DFT results

Crystal; Space group; Functional; Result
Pd6NiNb; Fmmm, #69; r²SCAN; "elastic stiffness constant C11 304 GPa; elastic stiffness constant C12 161 GPa; elastic stiffness constant C13 115 GPa; elastic stiffness constant C22 263 GPa; elastic stiffness constant C23 178 GPa; elastic stiffness constant C33 300 GPa"
Zr4NbRh3; P4/mmm; r²SCAN; "Im ε_inter at ħω = 3 eV 14; Im ε_inter at ħω = 5 eV 12"
BiKTe2O8; C2/c, #15; r²SCAN; "electron effective mass at 5° from the c axis 0.57 mₑ; electron effective mass along [010] 1.1 mₑ; electron mass in a direction 5° away from the perpendicular to the b–c plane 1.4 mₑ"
C14H12BBrF4O2; P-1, #2; HSE; "calculated lowest direct bandgap 4.81 eV; calculated SOC-corrected band gap 4.75 eV"